First-principles data

With DFT (r2SCAN), we obtain for a Ga dopant on a Ge site in CuGeAsS in R3m (1 in 13) a density of electronic states g(E) within roughly 0.4 eV on either side of the Fermi level of 0.148 states/eV per atom.

With hybrid DFT (HSE06), we obtain for a film, in (11-20) orientation, of YbHg2 (about 10 Å thick, with Au for the outermost Hg) a work function of 3.67 eV.

With mBEEF, we obtain for the TaRh6Pt5 (010) surface in Cmmm (11.6 Å film) a work function of 5.25 eV.

With DFT (r2SCAN), we obtain for the RbK2H2F (001) surface in I4/mmm (8.4 Å film) a valence band maximum below the vacuum level of 4.20 eV.

Calculations on Zr3InC in C2/m with PET-MAD-S 1.6 (machine-learned potential) yield a formation energy from the elements of -0.62 eV per atom.

Calculations on neutral He at an interstitial site in Pd3SbO8 in R-3m (24-atom cell) with DFT-PBEsol yield a density of electronic states g(E) within roughly 0.4 eV on either side of the Fermi level of 0.491 states/eV per atom.

Calculations on a Se dopant on a Te site in RbK2TeH in P4/mmm (1 in 8) with SevenNet-l3i5 (machine-learned potential) yield a substitutional energy of -0.10 eV.

With DFT-PBEsol, we obtain for the TiFeSi (010) surface in Pnma (3.9 Å film) a density of electronic states g(E) within roughly 0.2 eV on either side of the Fermi level of 0.894 states/eV per atom.

With hybrid DFT (HSE06), we obtain for the Pt3In8Ga (111) surface in Pm-3m (3.7 Å film) (remark: doubtful: it includes the strain energy of another functional's geometry) a surface energy per unit area of 0.72 J/m^2.

With DFT-PBEsol, we obtain for the LaYAgZn (110) surface in P4mm (7.7 Å film) a surface energy per unit area of 1.03 J/m^2.

With HISS, we obtain for the (0001) surface of VRu3 in P63/mmc (4.2 Å film) a density of electronic states g(E) within roughly 0.2 eV on either side of the Fermi level of 0.889 states/eV per atom.

Calculations on neutral antisite vanadium on the Ir sublattice in V7Ir in I4/mmm (32-atom cell) with HISS yield a density of electronic states g(E) within roughly 0.4 eV on either side of the Fermi level of 0.875 states/eV per atom.